With r²SCAN, we obtain for an In atom (bonded to 5 O; to 6 O without the defect; 2.25 Å from the defect) at an O vacancy (charge 0; the missing O was bonded to 1 In, 1 Ga and 1 Zn; nearest metals Ga at 1.7 Å, Zn at 1.7 Å, In at 2.2 Å, In at 3.0 Å and Zn at 3.3 Å) in amorphous In-Ga-Zn oxide (In:Ga:Zn = 2:1:3) (remark: not checked against measurements; a learned potential made the glass; with the core hole its sign may differ) an initial-state In 1s core-level shift (CLS) from the mean In binding energy in the defect-free film of 0.49 eV and an In 1s binding energy shift in the initial-state approximation, relative to the same atom without the defect of 0.43 eV.
With transition-state theory on rev-vdW-DF2//r²SCAN+rVV10, we obtain for the reaction O-H* + O-B(OEt)2* → (O)2B(OEt)* + EtOH (later ligand exchange; following O-H* + B(OEt)3 → O-B(OEt)2* + EtOH; the grafted B is bonded to one O of the surface) on amorphous SiO2 with 4.1 OH per nm² (1.45 nm² cell) (remark: r2SCAN+rVV10 missed its lab check on barriers; one patch of a glass that a learned potential made; the products lie above the transition state) a common logarithm of the barrier-crossing rate coefficient in s⁻¹ at 100 °C of 1.1, a common logarithm of the barrier-crossing rate coefficient in s⁻¹ at 200 °C of 3.2, a common logarithm of the barrier-crossing rate coefficient in s⁻¹ at 300 °C of 4.6 and a common logarithm of the barrier-crossing rate coefficient in s⁻¹ at 400 °C of 5.5.
With PBEsol ΔSCF on r²SCAN+rVV10 geometries, we obtain for a C atom (in C2H5Zn; bonded to 3 H and C) of reacted ZnEt2 (split into C2H5Zn (on Ta) and C2H5 (on Ta)) on pristine tantalum (110) substrate (adsorbed at a surface density of 0.81 × 10¹⁴ per cm²) (remark: its lab check passed, but had no case like this; other products may be lower; a charge-transfer final state, so the main line may lie higher) a C 1s binding energy (referenced to the Fermi level, calibrated to one measured line) of 284.38 eV.
Calculations on the SiH2I2* → SiH2I* + I* elementary reaction on Si-terminated PtSi ((011) facet, axes b < a < c) with an Si precoverage of 15.8 per nm² (lateral cell area: 1.58 nm²) with r²SCAN+rVV10//rev-vdW-DF2 (remark: the same calculation in rev-vdW-DF2 missed its lab check on clean surfaces' barriers; the search may have missed a lower arrangement of the layer) yield an activation energy from the adsorbed reactant of 0.25 eV and an energy of the activated complex relative to the reactant in the gas phase of -0.38 eV.
With RPBE on rescaled r²SCAN geometries, we obtain for a free-standing 3.1 nm thick (111) film of TiSi2 [Fddd] (with a the shortest axis and c the longest, 50 atomic layers, both faces Si-terminated and cut 0.28 Å above the next Si layer) (remark: partly reconstructed from the ideal cut) a Fermi-level DOS per atom of 0.445 states/(eV atom).
Calculations on an O atom (in a molecule with no bond to the surface; bonded to C; accepting an H bond from O) of intact adsorbed CF3COOH on OH/H-terminated Si(100)-(2×1) (one of each per dimer, all OH on the same side of the dimer row) (adsorbed at a surface density of 0.85 × 10¹⁴ per cm²) with HSE06 ΔSCF on r²SCAN+rVV10 geometries (remark: the surface is metastable, as it has a lower form; at best metastable, as a reacted form is lower; less sure, as electrons probably drifted into a level that the hole pulls down) yield an O 1s binding energy (referenced to the vacuum level of the adsorbate-free surface, calibrated to one measured line) of 537.42 eV.
Calculations on the sublimation 1/2 Zr2(C8H20N2Si)4(s) → ZrC16H40N4Si2(g) (C8H20N2Si has SMILES CC(C)[N-][Si](C)(C)[N-]C(C)C) (P21/c phase, molecular solid, 4 formula units in each primitive cell) with r²SCAN+rVV10//rev-vdW-DF2 (remark: the same calculation in rev-vdW-DF2 missed its lab check on differences between like compounds) yield a ΔE_sub (static, no vibrations) of 192.7 kJ mol⁻¹ and a latent heat of sublimation at 298 K, estimated by subtracting 2RT from the static energy of 187.8 kJ mol⁻¹.
Calculations on SiH2Cl adsorbed at Co/Si-terminated CoSi(100) with 0.6 nm⁻² of pre-adsorbed iPr-dad (1.56 nm² cell, iPr-dad: 1,4-diisopropyl-1,4-diazabutadiene) with optB88-vdW//rev-vdW-DF2 (remark: the same calculation in rev-vdW-DF2 missed its lab check on clean surfaces) yield a ΔE_form with SiH4, HCl and H2 gases as the energy reference of -2.27 eV.
Calculations on the band of the symmetric Pt-C stretch of CH3 bonded to Pt (one mode per cell) at the reacting site after the step Pt(MeCp)Me3 → Pt(MeCp)Me2* + Me* on bare Ir(111) (1.0 nm² cell) with GGA-PBEsol (remark: other bonds also changed, which the equation doesn't show; the product may have lower forms) yield an average bond length for the stretching mode of 2.086 angstrom.
With r²SCAN+rVV10, we obtain for the reaction Bi (adatom) + Si (top layer) → Bi (top layer) + Si (adatom) (an adatom's exchange into the top layer) on clean Si(001)-(2×1) under −3.0% biaxial strain (lateral cell area of 2.22 nm²) a ZPE correction to E_a of -0.04 eV and a change in the calculated reaction energy on including ZPE of -0.01 eV.
With r²SCAN ΔSCF, we obtain for an O atom (neighbours Ga at 1.82 Å (which has 4 O), Ga at 1.83 Å (4 O), Ga at 2.08 Å (3 O); 3.13 Å from the defect) at an O vacancy holding one H (charge -1; as H on metal; the missing O was bonded to 4 Ga; nearest metals Ga at 1.4 Å, Ga at 1.8 Å, Ga at 2.3 Å, Ga at 2.5 Å and Ga at 3.3 Å) in amorphous oxide of In and Ga in the atomic ratio 1:5 (remark: not checked against measurements; a learned potential made the glass; it may ionize in a larger cell; metals trap two of the electrons, and in HSE06 such forms are almost never as stable as charge +1; without the cell's charged background, about 0.2 eV higher per unit of positive charge) an O 1s XPS binding energy shift vs. the mean over O atoms in the defect-free film of -0.16 eV.
Calculations on Zr on La's site next to a vacancy of O in hexagonal La2O3 [P-3m1] (charge 0, spin 1/2, on the O site with 4 La at a mean 2.39 Å, about Cs symmetry, nucleus: La with 7 O at 2.37 to 2.77 Å, 5.04 Å from the atom with the most spin) with DD-PBE0 on HSE06 geometries (remark: hardly checked against measurements for such a metal; this charge is never the stable one; the orbital term is left out, and may be large; the isotropic part lacks core polarization) yield an isotropic hyperfine constant a_iso of ¹³⁹La of -8.43 MHz and an anisotropic ¹³⁹La hyperfine coupling constant b (A∥ = a + 2b) of 1.97 MHz.
With HSE06 + one-dimensional multiphonon theory, we obtain for Ga on In's site next to a vacancy of In in bixbyite In2O3 [Ia-3] (on the In site with 6 O neighbours at a mean 2.19 Å and the In site with 6 O neighbours at a mean 2.19 Å, net spin 3 μB at charge +2 and 2 μB at charge +1) (remark: the same atoms are lower as another defect; the carrier changes its orbital on the way; the host also self-traps holes; from an extrapolated curve; the repulsion is overstated; such values missed their lab check badly, and real capture can be far faster) a direct multiphonon hole capture cross-section at 300 K, charge state +1 of 6.2e-22 cm², a direct multiphonon hole capture cross-section at 150 K, charge state +1 of 7.1e-24 cm², a direct multiphonon hole capture cross-section at 450 K, charge state +1 of 5e-21 cm², a hole capture coefficient C_p at 300 K by direct multiphonon capture, initial charge state +1 of 3.2e-15 cm³/s and an apparent activation energy E_σ for hole capture at charge +1, from the cross-section near 300 K of 0.15 eV.
With PBEsol ΔSCF on r²SCAN+rVV10 geometries, we obtain for a surface Si atom (bonded to 3 N, and to O of the adsorbate; 0.3 Å below the adsorbate-free surface's top heavy atom) beside reacted HCOOH (split into OH (on Si) and CHO (on N and Si)) on adsorbate-free β-Si3N4(0001) (adsorbed at a surface density of 0.67 × 10¹⁴ per cm²) (remark: its lab check passed, but had no case like this; the surface is metastable, as it has a lower form; other products may be lower) a Si 2p3/2 binding energy (referenced to the vacuum level of the adsorbate-free surface, calibrated to one measured line) of 106.99 eV and a Si 2p3/2 relative binding energy (substrate line set to zero) of 0.26 eV.
With r²SCAN+rVV10, we obtain for the etch step (*Si)SiH3 + *Ge-H → *Si-*Ge + SiH4(g) (SiH4 leaving, with a neighbour's H; once the site has reacted with 2 H2) on Si0.5Ge0.5(100)(2×1) with two H per dimer (one on each atom) (Si center with initial d(Si–H) = 1.48, 1.49, 1.49 Å and d(Si–Si) = 2.35 Å, breaking the 2.35 Å bond, cell area 1.22 nm²) (remark: this method missed its lab check on desorption; may include the relief of strain in an etched pit; one random arrangement of the alloy) an energy change on reaction to the separated products of 1.94 eV.
Calculations on Hf0.25Zr0.75O2:Ti (Pca2₁, Ti on 3.12% of cation sites) (stress-free, one Zr24Hf7TiO64 SQS, homogeneous ferroelectric reversal, oxygen shifting across the cation planes via the Pbcm phase) with GGA-PBEsol (remark: not checked against measurements) yield a switching barrier E_b of 136.1 meV per formula unit, an energy of the polarization-reversed state with respect to the starting state, for a fixed dopant arrangement of 0.1 meV per formula unit and a spontaneous polarization P_s (half the switched charge along c) of 67.2 μC/cm².
With DD-RSH-CAM, we obtain for Zr-site Pd (Pd_Zr) in ordered Hf0.5Zr0.5O2 [P-1] (alloy with an ordered atomic arrangement) a Pd–O nearest-neighbour bond length for charge 0 of 1.91 angstrom, a displacement of Pd from the lattice site in charge state 0 of 0.30 angstrom, a Pd–O nearest-neighbour bond length for charge -1 of 1.95 angstrom, a displacement of Pd from the lattice site in charge state -1 of 0.30 angstrom, a Pd–O nearest-neighbour bond length for charge -2 of 1.96 angstrom and a displacement of Pd from the lattice site in charge state -2 of 0.79 angstrom.
Calculations on an O atom (bonded to 1 In and 2 Ga; 3.65 Å from the defect) at an O vacancy (charge +2; the missing O was bonded to 2 Ga and 2 Zn; nearest metals Ga at 2.1 Å, Zn at 2.2 Å, Zn at 2.3 Å, Ga at 2.4 Å and In at 3.4 Å) in melt-quenched amorphous InGaZnO4 (quench rate 3 K/ps) with r²SCAN (remark: such values missed their lab check; a learned potential made the glass) yield a ¹⁷O quadrupole coupling constant (C_Q) of 5.31 MHz and an asymmetry parameter η of the electric field gradient tensor of 0.22.
With r²SCAN-D4//ωB97X-D3(BJ), we obtain for the gas-phase dissociative electron attachment e⁻ + TiH(iPr)3 → TiH(iPr)2 + iPr⁻ (remark: not checked against measurements) a thermochemical onset at 0 K of 2.65 eV.
Calculations on the etch step *NH + HF(g) → F (on 1 Al) + *NH-H (HF splitting its H-F bond) on AlN(10-10) with one OH on each top Al and one H on each top N (A = 0.93 nm² per surface cell) with transition-state theory on rev-vdW-DF2//r²SCAN+rVV10 (remark: not checked against measurements; the surface is metastable, as it has a lower form) yield a common logarithm of the reaction frequency per free site in s⁻¹ at 250 °C, gas supplied at 1 Torr of -8.3, a common logarithm of the reaction frequency per free site in s⁻¹ at 600 °C, gas supplied at 1 Torr of -4.1, a common logarithm of the elementary-step rate constant in s⁻¹ at 25 °C, referenced to the adsorbed state of -17.3, a common logarithm of the elementary-step rate constant in s⁻¹ at 250 °C, referenced to the adsorbed state of -4.7 and a common logarithm of the elementary-step rate constant in s⁻¹ at 600 °C, referenced to the adsorbed state of 2.1.
Calculations on gaseous FeCpCl(CO)2 (name: dicarbonylchloro(cyclopentadienyl)iron) with G0W0@ωB97X-D3(BJ)//ωB97X-D3(BJ) (remark: not checked against measurements) yield an ionisation energy of occupied level 7, counted from the highest, degenerate levels grouped of 10.4 eV, an ionisation energy of occupied level 8, counted from the highest, degenerate levels grouped of 10.5 eV, an ionisation energy of occupied level 9, counted from the highest, degenerate levels grouped of 13.9 eV, an ionisation energy of occupied level 10, counted from the highest, degenerate levels grouped of 14.0 eV, an ionisation energy of occupied level 11, counted from the highest, degenerate levels grouped of 14.7 eV and an ionisation energy of occupied level 12, counted from the highest, degenerate levels grouped of 15.2 eV.
With r²SCAN+rVV10, we obtain for SiMe3(NMe2) adsorbed on GaN(0001), with H on three in four of the top Ga atoms (0.95 intact molecules per nm²) (remark: not checked against measurements; the slab has an unscreened polarization field) an adsorption energy E_ads (negative = exothermic) of -1.06 eV.
With r²SCAN, we obtain for a Ga atom (with a share of the trapped electrons; neighbours O at 1.83, 1.89 and 1.90 Å; nearest metal Zn at 2.58 Å; 1.59 Å from the defect) at an O vacancy (charge 0; the missing O was bonded to 1 Ga and 2 Zn; nearest metals Zn at 1.3 Å, Ga at 1.6 Å, Zn at 1.7 Å, Zn at 3.4 Å and Ga at 3.5 Å) in amorphous Ga-Zn oxide (Ga:Zn = 1:2) (remark: not checked against measurements; a learned potential made the glass; with the core hole its sign may differ) an initial-state Ga 1s core-level shift (CLS) from the mean Ga binding energy in the defect-free film of 0.02 eV and a Ga 1s binding energy shift in the initial-state approximation, relative to the same atom without the defect of 0.50 eV.
With r²SCAN-D4/SMD//B3LYP-D4 with 12 explicit outer waters, we obtain for the aqueous ligand substitution [Sb(OH)6]⁻ + C2H4O2 → [Sb(C2H3O2)(OH)5]⁻ + H2O (ligand, in any protonation state: acetate) (remark: not checked against measurements, and ωB97M-V/SMD's mean absolute error on binding constants is 2.5 log units) a common logarithm of the reaction equilibrium constant at 25 °C of 1.4.